Simulation summary

Q: What does HSE06 on r2SCAN geometries give for an O atom (bonded to 1 In, 1 Ga and 2 Zn; 3.76 Å from the defect) at interstitial H (charge +1; as a hydroxyl; nearest metals Zn at 2.3 Å, In at 2.6 Å, Ga at 2.6 Å, Zn at 2.7 Å and In at 3.0 Å) in amorphous InGaZnO4 quenched at 270 K/ps (remark: such values missed their lab check; a learned potential made the glass)?
A: The ¹⁷O C_Q is 2.72 MHz.

Q: What does rev-vdW-DF2 give for Si(OEt)4 adsorbed on TiN(111), with a full layer of O in the places of the next N (molecular adsorption, coverage 0.68 nm⁻²) (remark: an idealized termination; a bond of the surface opens)?
A: The shortest O_ads–Ti_surf bond distance is 2.14 Å.

Q: What does r2SCAN+rVV10//rev-vdW-DF2 give for CHCHCCHCHC* → CCHCHCCHC* + H* on Ni(111) (remark: not checked against measurements)?
A: The reaction energy at infinite separation of the adsorbed species is 0.11 eV.

Q: What does one-shot HSE06 on r2SCAN+rVV10 orbitals and geometries give for a free-standing (001) slab of polar orthorhombic (Pca21) ZrO2 with 6 cation layers (polar axis c, 1×2 cell, with 2 × (OH⁻ added on the positive face and H⁺ added on the negative face), doped with 1 Al for Zr and 1 interstitial H per 53 Å² cell, dopants in the outermost cation layer at the polarization's negative face) (remark: not checked against measurements)?
A: The E_sol (from α-Al2O3 and H2O, releasing m-ZrO2) is -0.762 eV per Al.

Q: What does r2SCAN ΔSCF on r2SCAN+rVV10 geometries give for a surface Si atom (bonded to 4 Ni and Si, and to C of the adsorbate; 0.2 Å above the adsorbate-free surface's top heavy atom) beside reacted AlMe2(OiPr) (split into C4H10AlO (on Ni and Si) and CH3 (on Si)) on clean NiSi(010) surface (indexed in Pnma with b as the shortest axis) (adsorbate coverage of 0.44 per nm²) (remark: its lab check passed, but had no case like this; the thin slab distorts; the surface is metastable, as it has a lower form; other products may be lower)?
A: The binding energy of the Si 2p3/2 photoemission line (zero at the Fermi level, calibrated using one measured line) is 99.32 eV, the Si 2p3/2 chemical shift referenced to the substrate's own Si 2p3/2 line is -0.25 eV, the Si 2p3/2 core-level shift excluding final-state screening, relative to the same line of the substrate is -0.36 eV and the Si 2p3/2 XPS shift due to final-state effects, measured from the substrate's own peak is 0.11 eV.

Task: estimate the r2SCAN+rVV10 result for the reaction N2H4(g) → NH2* + NH2* (dissociative adsorption; NH2 goes to the N rest atom and NH2 to the Ga adatom) at an adatom and the nearest rest atom (bare Ga and bare N) on clean GaN(000-1)-(2×2) with Ga adatoms (A = 1.05 nm² per surface cell).
Answer: d_N-N (new bond, final state) 1.48 Å and bond distance of the new N-Ga bond in the product state 1.84 Å

Q: What does transition-state theory on rev-vdW-DF2//r2SCAN+rVV10 give for the reaction SiH3CH3(g) → SiH2CH3* + H* (dissociative adsorption) at two top atoms that surface each other across a trough (bare Si and bare Si) on otherwise H-covered Si(110) (1.25 nm² cell) (remark: r2SCAN+rVV10 missed its lab check on barriers)?
A: The log10 r (r in s⁻¹ per free site), from the gas phase at 1 Torr and 400 °C is 4.0, the log10 r (r in s⁻¹ per free site), from the gas phase at 1 Torr and 600 °C is 3.5, the log10 r (r in s⁻¹ per free site), from the gas phase at 1 Torr and 800 °C is 3.2 and the log10 r (r in s⁻¹ per free site), from the gas phase at 1 Torr and 1000 °C is 3.1.

Q: What does rev-vdW-DF2//r2SCAN+rVV10 give for the reaction RuCpEt(CO)2 → Ru(C5H5)(CO)2* + Et* (RuCpEt(CO)2 = dicarbonyl(cyclopentadienyl)(ethyl)ruthenium) on W (110), bare (A = 1.13 nm² per cell) (remark: not checked against measurements)?
A: The reaction energy before product desorption, relative to the separated reactants, with the surface annealed is -5.03 eV.

Task: estimate the r2SCAN result for a Ga atom (bonded to 5 O; 3.94 Å from the defect) at an O vacancy holding one H (charge -1; as H on metal; the missing O was bonded to 2 Ga and 2 Zn; nearest metals Ga at 1.4 Å, Ga at 1.7 Å, Ga at 2.1 Å, Ga at 3.0 Å and Ga at 3.6 Å) in gallium zinc oxide (amorphous, 5 Ga per 1 Zn) (remark: not checked against measurements; a learned potential made the glass; metals trap two of the electrons, and in HSE06 such forms are almost never as stable as charge +1; without the cell's charged background, about 0.2 eV higher per unit of positive charge; with the core hole its sign may differ).
Answer: Ga 1s binding energy shift without final-state effects, relative to the Ga average in the defect-free film -0.15 eV and Ga 1s binding energy shift in the initial-state approximation, relative to the same atom without the defect -0.01 eV

Task: estimate the transition-state theory on optB88-vdW//r2SCAN+rVV10 result for the reaction N-H* + Ru(cymene)(chd) → N-Ru(cymene)(chd·H)* (Ru(cymene)(chd) = (1,3-cyclohexadiene)(p-cymene)ruthenium) on NH2/NH3-terminated AlN(0001), with NH2 on 3/4 and NH3 on 1/4 of the topmost Al atoms (surface cell area 1.00 nm², p = 10 Pa) (remark: r2SCAN+rVV10 missed its lab check on sticking probabilities; a higher saddle may lie on the way; a lower path may exist; crowded by its periodic images; includes a surface proton's move; the polar slab has an unscreened field).
Answer: log10 kr (reverse reaction, kr in s⁻¹) at 250 °C 5.3

Task: estimate the r2SCAN result for t-phase HfO2 (space group P42/nmc) with 6.25 cation% Y and 6.25 cation% Ta (epitaxial constraint: polar phase (001), biaxial strain 0%, orientation of lowest energy for this phase, 1 SQS, Hf28Y2Ta2O64) (remark: not checked against measurements; the tetragonal cell is distorted, and is tetragonal only on average).
Answer: ε∞ (mean) 4.69

Task: estimate the rev-vdW-DF2 result for adsorbed AlH2(N(CH3)3) on Rh(111).
Answer: smallest bond length between Al of the adsorbate and Rh of the surface 2.35 Å, smallest bond length between H of the adsorbate and Rh of the surface 1.65 Å, d_Al–N of the adsorbed species 2.00 Å, d_C–N of the adsorbed species 1.49 Å and d_Al–H of the adsorbed species 1.93 Å